Calculations on ZrTaSi (Ima2) with DFT-PBEsol yield a density of states within about 0.2 eV of the Fermi energy of 0.545 states/eV per atom, a G_H of 117.1 GPa, an E_VRH of 287.6 GPa, a Drude plasma energy ħω_p averaged over directions of 3.959 eV, a ⟨ρλ⟩ (orientational average) of 13.97 10⁻¹⁶ Ω m² and a Poisson's ratio (Hill) of 0.228.

With DFT-PBE, we obtain for Ti4CN3 (P4/mmm, tetragonal) a density of states within about 0.2 eV of the Fermi energy of 0.384 states/eV per atom.

With optB88-vdW, we obtain for delta-TiN (uniaxial [111] strain of +2.4%) a density of states within about 0.2 eV of the Fermi energy of 0.442 states/eV per atom, an average electron speed at the Fermi level of 6.696 10⁵ m/s, a Drude plasma energy ħω_p averaged over directions of 7.462 eV, a Drude plasma frequency for light polarized in the basal plane of 7.559 eV, a Drude ħω_p (c-axis component) of 7.265 eV and a ⟨ρλ⟩ (orientational average) of 6.122 10⁻¹⁶ Ω m². In experiments on unstrained TiN (Fm-3m), the plasma energy is 7 eV.

Calculations on fluorite-type GeO2 with DFT (LDA) (remark: doubtful) yield a density of states within about 0.2 eV of the Fermi energy of 0.028 states/eV per atom.

With DFT-PBEsol, we obtain for TaRuAl2 (I-4m2, tetragonal) a density of states within about 0.2 eV of the Fermi energy of 0.451 states/eV per atom, an average electron speed at the Fermi level of 4.369 10⁵ m/s, a G_H of 64.24 GPa, an E_VRH of 173.1 GPa, a stiffness matrix element C11 of 247.4 GPa and a stiffness matrix element C12 of 158.8 GPa.

With DFT (r2SCAN), we obtain for RhO2 (P42/mnm) (-3% biaxial strain in the (110) plane) a density of states within about 0.2 eV of the Fermi energy of 0.563 states/eV per atom, a Drude plasma energy ħω_p averaged over directions of 3.690 eV, a ⟨ρλ⟩ (orientational average) of 11.38 10⁻¹⁶ Ω m², a strain energy of 40.82 meV per atom and an avg. in-plane stress (+ = tension) of -22.40 GPa.

With DFT-PBEsol, we obtain for AlB2-type VB2 (P6/mmm, hexagonal) (under +6.75% shear between [0001] and [11-20]) a density of states within about 0.2 eV of the Fermi energy of 0.392 states/eV per atom, an average electron speed at the Fermi level of 5.008 10⁵ m/s, a Drude plasma energy ħω_p averaged over directions of 6.134 eV, a ⟨ρλ⟩ (orientational average) of 7.139 10⁻¹⁶ Ω m², a strain energy of 26.44 meV per atom and a shear stress τ of 16.48 GPa.

With DFT-PBEsol, we obtain for Zr2CP (P-3m1, trigonal) a density of states within about 0.2 eV of the Fermi energy of 0.585 states/eV per atom, an average electron speed at the Fermi level of 3.184 10⁵ m/s, a G_H of 69.24 GPa, an E_VRH of 183.7 GPa, a stiffness matrix element C11 of 297.1 GPa and a stiffness matrix element C12 of 107.5 GPa.